First-principles data

Task: estimate the r²SCAN result for SrCa2Rh [Cmcm].
Answer: density 3.50 g/cm³, energy above competing phases 26 meV/atom, cohesive energy 3.11 eV/atom and states at Fermi level 0.59 per eV per atom

Q: What does r2SCAN+D4 give for Bi2Ge2S5 [P-3m1]?
A: The density is 5.65 g/cm³ and the energy above competing phases is 90 meV/atom.

Q: What does r²SCAN give for Ba2PbBiO6 [C2/m]?
A: The density is 8.07 g/cm³, the energy above competing phases is 1 meV/atom, the cohesive energy is 4.58 eV/atom and the states at Fermi level is 0.09 per eV per atom.

Task: estimate the r²SCAN result for the Ni-Ga-Al compound Ni$_{2}$GaAl$_{2}$ [P-3m1, No. 164].
Answer: density 5.91 g/cm³, energy above competing phases 10 meV/atom, cohesive energy 4.43 eV/atom and states at Fermi level 0.25 per eV per atom

Q: What does r2SCAN+rVV10 give for laitakarite (Bi4Se3) [R-3m]?
A: The density is 8.28 g/cm³, the energy above competing phases is 5 meV/atom, the cohesive energy is 2.90 eV/atom and the states at Fermi level is 0.05 per eV per atom.

Q: What does r²SCAN give for the La-Y-Cu compound LaYCu$_{10}$ [Pmmm, No. 47]?
A: The density is 7.95 g/cm³, the energy above competing phases is -2 meV/atom, the cohesive energy is 4.08 eV/atom and the states at Fermi level is 0.52 per eV per atom.

Q: What does r²SCAN give for SmNiSb$_{2}$ (samarium nickel antimonide) [P4/nmm, No. 129]?
A: The density is 8.16 g/cm³, the energy above competing phases is 48 meV/atom and the states at Fermi level is 0.57 per eV per atom.

Task: estimate the r2SCAN+rVV10 result for NaAlO$_{2}$ (sodium aluminate) [Pna2$_{1}$, No. 33].
Answer: density 2.80 g/cm³, energy above competing phases -95 meV/atom and cohesive energy 5.49 eV/atom
In experiments on NaAlO2 (Pna21), the density is 2.74 g/cm³ (β).

Task: estimate the r2SCAN+U result for CaLaMnNbO$_{6}$ [Pc, No. 7].
Answer: density 5.48 g/cm³ and energy above competing phases -14 meV/atom

Q: What does r2SCAN+rVV10 give for antiperovskite Ho$_{3}$InN?
A: The density is 9.68 g/cm³ and the states at Fermi level is 0.36 per eV per atom.

Task: estimate the r²SCAN result for ZrCuSiAs-type LaZnAsO.
Answer: density 6.44 g/cm³, energy above competing phases -132 meV/atom and cohesive energy 4.86 eV/atom

Task: estimate the r²SCAN result for the Mg-Ag compound Mg$_{5}$Ag [Amm2, No. 38].
Answer: density 3.07 g/cm³, energy above competing phases 41 meV/atom, cohesive energy 1.96 eV/atom and states at Fermi level 0.27 per eV per atom